Calculations on the cadmium mercury zinc sulfide Cd2Hg2ZnS5 [Cm] with r2SCAN yield a me* of 0.11 m0.

With HSE06, we obtain for a neutral Ni-on-Rh antisite in Mg3Rh2NiIn3 [P-62m] (27-atom cell) a density of electronic states g(E) within roughly 0.4 eV on either side of the Fermi level of 0.366 states/eV per atom.

Calculations on SrIn2SnO6 [R-3] with r2SCAN yield a me* of 0.34 m0.

Calculations on NbMo3Se4Te4 [P3m1] with BEEF-vdW yield a density of electronic states g(E) within roughly 0.4 eV on either side of the Fermi level of 0.346 states/eV per atom.

Calculations on a neutral W-on-Mo antisite (site 2 of 3) in Ta2W2Mo3P7 [P3m1] (56-atom cell, from the pure elements) with r2SCAN yield a formation energy E_f of 0.55 eV.

With PBEsol+DMFT, we obtain for Lu substituting for Mn in MnFe2Si [Fm-3m] (1 in 8) a max. long-lived d moment (PM state) of 2.802 μB and a max. instantaneous d moment of 3.118 μB.

Calculations on the (11-20) surface plane of cesium rubidium lanthanum oxide CsRbLa2O4 [P-6m2] (9.3 Å thick film) with r2SCAN+D4 yield a surface energy γ of 0.80 J/m^2.

Calculations on the (110) surface plane of palladium tin phosphide Pd7SnP2 [Fmmm] (7.9 Å thick film) with HISS yield a density of electronic states g(E) within roughly 0.2 eV on either side of the Fermi level of 0.295 states/eV per atom.

With HSE06, we obtain for a neutral missing Sr atom (v_Sr) (site 2 of 2) in strontium hafnium niobium oxide Sr3HfNb2O9 [P4/mmm] (30-atom supercell, referenced to the pure elements) (remark: doubtful: it includes the strain energy of another functional's geometry) a formation energy E_f of 2.10 eV.

Calculations on the (110) surface plane of Ti-Ta-Ru compound Ti3TaRu2 [P4/mmm] (6.5 Å thick film) with PBEsol yield a surface energy γ of 2.62 J/m^2.

Calculations on B on the N site (B_N) (site 3 of 3) in hafnium zirconium titanium nitride Hf3Zr2TiN6 [P-3m1] (substitution level 1/24) with r2SCAN yield a unit-cell edge length a of 3.194 angstrom, a c-axis length of 15.64 angstrom, a mean distance between the dopant and its 6 nearest neighbours of 2.221 angstrom and a relative change in mean atomic volume of 0.723 %.

With r2SCAN, we obtain for AgBS2 [I-42d] a D_calc of 4.712 g/cm^3, an average nearest-neighbour interatomic distance of 2.100 angstrom, a unit-cell edge length a of 5.491 angstrom, a c-axis length of 8.545 angstrom and an average distance d_avg from Ag to the 4 nearest atoms of 2.550 angstrom.

Calculations on the (110) surface plane of Ba-Au compound Ba3Au [Cmcm] (8.4 Å thick film) with HSE06 yield a work function of 2.31 eV.

Calculations on CuAl11 [C2/m] with EAM (force field) yield a polycrystalline shear modulus in the Voigt-Reuss-Hill approximation of 27.08 GPa, a Young's modulus (Voigt–Reuss–Hill average) of 73.04 GPa, a ν_VRH of 0.349, a speed of sound (longitudinal, polycrystalline) of 6.198 km s⁻¹, a polycrystalline shear wave velocity of 2.988 km s⁻¹ and a θD from the mean sound velocity of 393.3 K.

With r2SCAN, we obtain for the (110) surface of TiPdZnAl [F-43m] (8.7 Å film) a surface energy γ of 1.42 J/m^2.

With HSE06, we obtain for Mg10SeSTe8 [C222] an atomic volume of 31.6 Å³ per atom.

With r2SCAN, we obtain for TaMo3S6Te2 [Cm] a density of electronic states g(E) within roughly 0.4 eV on either side of the Fermi level of 0.272 states/eV per atom.

Calculations on the (11-20) surface plane of potassium indium hydride KInH [R-3m] (5.1 Å thick film) with r2SCAN yield an E_vac − E_CBM of 2.24 eV.

With BLYP, we obtain for the (100) surface plane of calcium rhodium antimonide CaRhSb2 [P4/nmm] (8.6 Å thick film) a work function of 3.57 eV.

Calculations on MgZn2SSe2 [Imm2] with PET-OMat-S+D3(BJ) (machine-learned potential) yield an atomic volume of 22.5 Å³ per atom.

Calculations on the (110) surface plane of Fe-Co-Pt-Ni compound Fe6CoPt2Ni [P4mm] (7.7 Å thick film) with r2SCAN yield a surface energy γ of 2.33 J/m^2.

With r2SCAN+D3(BJ), we obtain for HfTiPt2Se6Te2 [P1] a D_calc of 7.653 g/cm^3, an average nearest-neighbour interatomic distance of 2.532 angstrom, a unit-cell edge length a of 7.228 angstrom, a lattice parameter b of 7.229 angstrom, a c-axis length of 7.298 angstrom and an average distance d_avg from Ti to the 8 nearest atoms of 2.779 angstrom.

With PBEsol, we obtain for Zn substituting for Ge in Co6SiGe2 [P-62m] (1 in 6) an energy of substitution of 0.74 eV.

Calculations on W2Ru5Ir [I4/mmm] with SOGGA yield a density of electronic states g(E) within roughly 0.4 eV on either side of the Fermi level of 0.777 states/eV per atom.